Simulation summary

ordered AlIn<sub>0.5</sub>Ga<sub>0.5</sub>S<sub>3</sub> (R3) by DFT (LDA) => electron effective mass m* 0.16 m₀
Ga6Se5S, sheet by DFT-PBEsol => electron effective mass m* 0.18 m₀
ordered Ge<sub>0.5</sub>Si<sub>0.5</sub>SSe (C2), +1% uniaxial strain along [001] by DFT (LDA) => electron effective mass m* 0.50 m₀
ScGa<sub>2</sub>Al<sub>3</sub>N<sub>6</sub> (P3m1) by DFT (r2SCAN) => electron effective mass m* 1.02 m₀
bismuth oxide bromide (Pnma) by r2SCAN+D4 => electron effective mass m* 0.59 m₀
Y3AlIn2N6 (P31m) by DFT-PBE => electron effective mass m* 0.17 m₀
ordered Hf<sub>0.5</sub>Zr<sub>0.5</sub>Se<sub>2</sub>, nanosheet by DFT-PBEsol (remark: doubtful: the gap is so narrow that the bands may be inverted) => electron effective mass m* 0.27 m₀
YSc2AlN4 (I-4m2) by DFT-PBEsol => electron effective mass m* 0.21 m₀
3R-MoS2 (R3m) by PBE+D3(BJ) => electron effective mass m* 0.62 m₀; vs lab value: MoS2 (P63/mmc): electron mass = 0.85 m_e (approximate, electron-doped surface layer, density of order 1e13 cm-2, ARPES)
AgTaO3 (R-3c), +0.75% uniaxial strain along [0001] by revTPSS => electron effective mass m* 0.45 m₀
silicon phosphide, nanosheet, +1% biaxial strain in its plane by LAK => electron effective mass m* 0.29 m₀
cubic barium chloride, +1.5% uniaxial strain along [001], other dimensions held by DFT-PBE => electron effective mass m* 0.41 m₀